Within r2SCAN+rVV10, single Ni atom on freestanding monolayer h-BN with a tetravacancy (one B and its three nearest neighbours missing) (where the atom settles on the sheet) (remark: this method missed its lab check) is found to have an atom-to-midplane distance of the sheet of 0.00 Å.
An ordered substitutional alloy with Sc occupying 1/2 of the Ga sites in Ga1 N1 [P63mc] (wurtzite, charge-neutral GaScN2 supercell, space group P3m1, Sc occupying entire (0001) planes, uniaxial tension along [0001], other stress components relaxed) was studied in RPBE (remark: not checked against measurements; earlier instabilities weren't tested), where its ideal tensile strength (first maximum of the true stress) equals 21.7 GPa, its engineering tensile strain at peak stress equals 17.5 % and its change in ideal tensile strength relative to the pure host equals -16.9 %.
Within rev-vdW-DF2, S-site F in free-standing 2H-MoS2 single layer (remark: such values missed their lab check) is found to have a (0/+) charge transition level above the VBM of 0.94 eV, a (0/+) charge transition level below the CBM of 0.79 eV, a (+1/0) transition level referenced to vacuum of -5.22 eV, a (-/0) charge transition level above the VBM of 2.01 eV, a (-/0) charge transition level below the CBM of -0.28 eV and a (0/-1) transition level referenced to vacuum of -4.15 eV.
Within r²SCAN, the O interstitial at the coincidence-lattice interface between Al3Sc(111) and N-terminated TiN(111) (Γ = 1/0.87 atoms/nm², 1:4 interface supercell, twisted by 0°, TiN lattice strained -3.4% and -3.4%) (remark: not checked against measurements; an idealized interface, with no sites tried inside the TiN; the fracture surfaces are metastable; the conductor would break within itself first) is found to have a fracture-surface segregation energy of an interstitial solute relative to bulk Al3Sc, solute on the Al3Sc side (negative if bound) of -1.69 eV.